Calculated properties

## amorphous multicomponent oxide with In, Ga and Zn cations in a mole ratio of 3:1:2, O atom (bonded to 3 In and 1 Zn at 2.06 to 2.34 Å), non-defective cell, melt-quench realization 3
r2SCAN with semicore states results
remark: such values missed their lab check; a learned potential made the glass
quadrupole coupling C_Q of ¹⁷O: -1.96 MHz

## InGaZnO4 (amorphous, low density, 5.53 g/cm³), O atom (bonded to 2 In, 1 Ga and 1 Zn at 1.90 to 2.25 Å), non-defective cell, melt-quench realization 7
LAK on r2SCAN geometries results
remark: such values missed their lab check; a learned potential made the glass
quadrupole coupling C_Q of ¹⁷O: -2.56 MHz

## amorphous multicomponent oxide with In, Ga and Zn cations in a mole ratio of 4:2:3, O atom (bonded to 2 In, 1 Ga and 1 Zn; to 2 In and 1 Zn without the defect; 2.73 Å from the defect) at an O vacancy holding one H (charge +1; as H on metal; the missing O was bonded to 1 In, 1 Ga and 1 Zn; nearest metals Ga at 2.0 Å, Zn at 2.0 Å, In at 2.2 Å, In at 3.2 Å and In at 3.3 Å)
r2SCAN meta-GGA results
remark: such values missed their lab check; a learned potential made the glass; includes a lasting rearrangement of the glass
quadrupole coupling C_Q of ¹⁷O: 3.48 MHz
field-gradient asymmetry η: 0.63

## amorphous In-Ga-Zn oxide (In:Ga:Zn = 5:1:6), O atom (bonded to 3 In and 1 Zn; 3.94 Å from the defect) at an O vacancy (charge +2; the missing O was bonded to 4 In; nearest metals In at 1.8 Å, In at 2.2 Å, In at 2.2 Å, In at 2.8 Å and In at 3.6 Å)
r2SCAN meta-GGA results
remark: such values missed their lab check; a learned potential made the glass; includes a lasting rearrangement of the glass; the sign means little, as η is near 1
quadrupole coupling C_Q of ¹⁷O: 1.03 MHz
field-gradient asymmetry η: 0.97

## amorphous Ga-Zn oxide (Ga:Zn = 1:5), O atom (bonded to 4 Zn; 3.30 Å from the defect) at an O vacancy (charge 0; the missing O was bonded to 4 Zn; nearest metals Zn at 1.5 Å, Zn at 1.6 Å, Zn at 2.3 Å, Zn at 2.4 Å and Zn at 3.6 Å)
HSE06 on r2SCAN geometries results
remark: such values missed their lab check; a learned potential made the glass
quadrupole coupling C_Q of ¹⁷O: -2.44 MHz

## amorphous In-Zn oxide (In:Zn = 1:2), O atom (bonded to 2 In and 2 Zn; 3.27 Å from the defect) at an O vacancy (charge 0; the missing O was bonded to 2 In and 2 Zn; nearest metals In at 2.0 Å, Zn at 2.0 Å, Zn at 2.1 Å, In at 2.4 Å and Zn at 3.4 Å)
HSE06 on r2SCAN geometries results
remark: such values missed their lab check; a learned potential made the glass; it may ionize in a larger cell; the sign means little, as η is near 1
quadrupole coupling C_Q of ¹⁷O: -1.27 MHz

## amorphous In-Ga-Zn oxide (In:Ga:Zn = 1:2:1), O atom (bonded to 1 In and 2 Ga; 2.49 Å from the defect) at an O vacancy holding one H (charge -1; as H on metal; the missing O was bonded to 1 In, 2 Ga and 1 Zn; nearest metals Ga at 1.8 Å, In at 2.0 Å, In at 2.2 Å, Zn at 2.5 Å and In at 3.2 Å)
HSE06 on r2SCAN geometries results
remark: such values missed their lab check; a learned potential made the glass; the structure isn't a minimum in HSE06; metals trap two of the electrons, and in HSE06 such forms are almost never as stable as charge +1
quadrupole coupling C_Q of ¹⁷O: 5.42 MHz

## amorphous multicomponent oxide with In, Ga and Zn cations in a mole ratio of 2:3:1, O atom (bonded to 3 Ga and 1 Zn; 3.24 Å from the defect) at interstitial H (charge +1; as a hydroxyl; nearest metals Ga at 2.4 Å, In at 2.4 Å, Zn at 2.5 Å, Ga at 2.6 Å and Ga at 2.9 Å)
LAK on r2SCAN geometries results
remark: such values missed their lab check; a learned potential made the glass
quadrupole coupling C_Q of ¹⁷O: 2.36 MHz

## indium gallium oxide (amorphous, 3 In per 1 Ga), O atom (bonded to 3 In at 2.06 to 2.14 Å), non-defective cell, melt-quench realization 3
HSE06 on r2SCAN geometries results
remark: such values missed their lab check; a learned potential made the glass
quadrupole coupling C_Q of ¹⁷O: 3.96 MHz

## amorphous multicomponent oxide with In, Ga and Zn cations in a mole ratio of 1:1:4, O atom (bonded to 2 Ga and 1 Zn at 1.85 to 2.01 Å), non-defective cell, melt-quench realization 1
r2SCAN with semicore states results
remark: such values missed their lab check; a learned potential made the glass
quadrupole coupling C_Q of ¹⁷O: 4.26 MHz

## indium gallium oxide (amorphous, 2 In per 1 Ga), O atom (bonded to 3 In; 3.04 Å from the defect) at an O vacancy (charge 0; the missing O was bonded to 4 In; nearest metals In at 1.9 Å, In at 2.1 Å, In at 2.2 Å, In at 2.6 Å and In at 3.6 Å)
LAK on r2SCAN geometries results
remark: such values missed their lab check; a learned potential made the glass; it may ionize in a larger cell
quadrupole coupling C_Q of ¹⁷O: 4.95 MHz

## gallium zinc oxide (amorphous, 5 Ga per 1 Zn), O atom (bonded to 3 Ga; 3.12 Å from the defect) at an O vacancy holding two H (charge 0; as two H on metals; the missing O was bonded to 3 Ga; nearest metals Ga at 1.6 Å, Ga at 2.0 Å, Ga at 2.1 Å, Ga at 3.5 Å and Ga at 3.5 Å)
HSE06 on r2SCAN geometries results
remark: such values missed their lab check; a learned potential made the glass
quadrupole coupling C_Q of ¹⁷O: 5.50 MHz

## amorphous multicomponent oxide with In, Ga and Zn cations in a mole ratio of 2:1:1, O atom (bonded to 2 In and 1 Zn; 3.82 Å from the defect) at an O vacancy holding one H (charge +1; as H on metal; the missing O was bonded to 2 In, 1 Ga and 1 Zn; nearest metals In at 2.1 Å, Zn at 2.2 Å, In at 2.2 Å, Ga at 2.5 Å and Zn at 3.0 Å)
LAK on r2SCAN geometries results
remark: such values missed their lab check; a learned potential made the glass
quadrupole coupling C_Q of ¹⁷O: 4.70 MHz

## amorphous Ga-Zn oxide (Ga:Zn = 1:2), O atom (bonded to 1 Ga and 3 Zn; 2.71 Å from the defect) at interstitial H (charge +1; as a hydroxyl; nearest metals Zn at 2.3 Å, Zn at 2.4 Å, Ga at 2.5 Å, Zn at 2.5 Å and Zn at 2.6 Å)
r2SCAN meta-GGA results
remark: such values missed their lab check; a learned potential made the glass
quadrupole coupling C_Q of ¹⁷O: 2.23 MHz
field-gradient asymmetry η: 0.80

## amorphous multicomponent oxide with In, Ga and Zn cations in a mole ratio of 1:1:2, O atom (bonded to 1 In, 1 Ga and 2 Zn; to 2 In and 2 Zn without the defect; 3.16 Å from the defect) at an O vacancy holding one H (charge -1; as H on metal; the missing O was bonded to 1 In and 2 Zn; nearest metals Zn at 1.9 Å, Zn at 2.3 Å, Zn at 2.9 Å, In at 2.9 Å and Zn at 3.3 Å)
HSE06 on r2SCAN geometries results
remark: such values missed their lab check; a learned potential made the glass; it may ionize in a larger cell; metals trap two of the electrons, and in HSE06 such forms are almost never as stable as charge +1; includes a lasting rearrangement of the glass
quadrupole coupling C_Q of ¹⁷O: 3.12 MHz

## indium zinc oxide (amorphous, 5 In per 1 Zn), O atom (bonded to 4 In at 2.17 to 2.28 Å), non-defective cell, melt-quench realization 1
LAK on r2SCAN geometries results
remark: such values missed their lab check; a learned potential made the glass
quadrupole coupling C_Q of ¹⁷O: 2.74 MHz

## amorphous multicomponent oxide with In, Ga and Zn cations in a mole ratio of 1:3:6, O atom (bonded to 1 Ga and 2 Zn; 3.85 Å from the defect) at an O vacancy holding one H (charge -1; as H on metal; the missing O was bonded to 1 Ga and 3 Zn; nearest metals Zn at 1.4 Å, Zn at 1.4 Å, Zn at 1.6 Å, Zn at 3.4 Å and Zn at 3.4 Å)
LAK on r2SCAN geometries results
remark: such values missed their lab check; a learned potential made the glass; metals trap two of the electrons, and in HSE06 such forms are almost never as stable as charge +1
quadrupole coupling C_Q of ¹⁷O: 5.20 MHz

## indium zinc oxide (amorphous, 1 In per 3 Zn), O atom (neighbours In at 2.11 Å (which has 5 O), In at 2.16 Å (6 O), In at 2.23 Å (6 O), Zn at 2.26 Å (4 O), Zn at 2.34 Å (5 O); 2.33 Å from the defect) at interstitial H (charge -1; as H on metal; nearest metals Zn at 1.7 Å, Zn at 1.7 Å, In at 2.6 Å, Zn at 2.8 Å and Zn at 3.0 Å)
LAK on r2SCAN geometries results
remark: such values missed their lab check; a learned potential made the glass; usually not the lowest form at this charge; includes a lasting rearrangement of the glass
quadrupole coupling C_Q of ¹⁷O: -1.62 MHz
field-gradient asymmetry η: 0.51

## amorphous multicomponent oxide with In, Ga and Zn cations in a mole ratio of 3:1:1, O atom (bonded to 3 In and 1 Ga at 1.88 to 2.33 Å), non-defective cell, melt-quench realization 1
r2SCAN meta-GGA results
remark: such values missed their lab check; a learned potential made the glass
quadrupole coupling C_Q of ¹⁷O: 3.36 MHz
field-gradient asymmetry η: 0.74

## amorphous multicomponent oxide with In, Ga and Zn cations in a mole ratio of 5:1:3, O atom (neighbours Zn at 2.01 Å (which has 4 O), In at 2.12 Å (3 O), In at 2.16 Å (5 O), In at 2.34 Å (6 O); 2.65 Å from the defect) at an O vacancy holding two H (charge 0; as two H on metals; the missing O was bonded to 3 In and 1 Ga; nearest metals Ga at 1.9 Å, In at 2.3 Å, In at 2.3 Å, In at 2.4 Å and In at 3.5 Å)
HSE06 on r2SCAN geometries results
remark: such values missed their lab check; a learned potential made the glass
quadrupole coupling C_Q of ¹⁷O: 3.36 MHz
field-gradient asymmetry η: 0.01

## amorphous In-Ga oxide (In:Ga = 1:1), O atom (bonded to 2 In and 1 Ga at 1.84 to 2.20 Å), defect-free, quenched sample 3
LAK on r2SCAN geometries results
remark: such values missed their lab check; a learned potential made the glass
quadrupole coupling C_Q of ¹⁷O: 4.51 MHz

## indium zinc oxide (amorphous, 1 In per 1 Zn), O atom (neighbours Zn at 2.00 Å (which has 4 O), Zn at 2.03 Å (4 O), Zn at 2.07 Å (4 O), In at 2.21 Å (6 O); 3.42 Å from the defect) at an O vacancy holding one H (charge +1; as H on metal; the missing O was bonded to 1 In and 3 Zn; nearest metals Zn at 1.9 Å, In at 1.9 Å, Zn at 2.1 Å, Zn at 2.6 Å and Zn at 3.3 Å)
LAK on r2SCAN geometries results
remark: such values missed their lab check; a learned potential made the glass
quadrupole coupling C_Q of ¹⁷O: 2.69 MHz
field-gradient asymmetry η: 0.67

## amorphous In2O3 (a-In2O3), O atom (bonded to 4 In at 2.14 to 2.32 Å), non-defective cell, melt-quench realization 3
LAK on r2SCAN geometries results
remark: such values missed their lab check; a learned potential made the glass
quadrupole coupling C_Q of ¹⁷O: -1.84 MHz

## amorphous Ga2O3 (a-Ga2O3), O atom (bonded to 3 Ga at 1.80 to 2.04 Å), non-defective cell, melt-quench realization 3
LAK on r2SCAN geometries results
remark: such values missed their lab check; a learned potential made the glass
quadrupole coupling C_Q of ¹⁷O: 5.20 MHz